Computed values

free-standing (110) slab of monoclinic (P21/c) Hf₀.₅Zr₀.₅O₂ with 8 cation layers, layered Hf/Zr ordering, 1 adsorbed HCl per face, 38 Å² surface cell / r2SCAN+rVV10 (remark: not checked against measurements; sensitive to the arrangement of H; the k-mesh can miss a band edge) / electron affinity (EA) from the bulk conduction band minimum, higher-vacuum-level face 3.89 eV / electron affinity from the bulk CBM at the surface with the lower vacuum level 3.76 eV
free-standing (110)-oriented anatase TiO₂ film (I41/amd, 12 cation layers thick), 1 HF adsorbed on each surface per 25 Å² cell / r2SCAN+rVV10 (remark: not checked against measurements; sensitive to the arrangement of H; the k-mesh can miss a band edge) / EA (bulk band edge, mean of both faces) 6.67 eV
Pca2_1 HfO₂ (100) slab in vacuum (6 cation layers), polarization along c, NH₃ adsorbed on both sides, 2 per side per 25 Å² surface cell / r2SCAN+rVV10 (remark: not checked against measurements; it may have no barrier to the lower form; sensitive to the arrangement of H; only metastable; the k-mesh can miss a band edge) / EA (bulk band edge, mean of both faces) -0.72 eV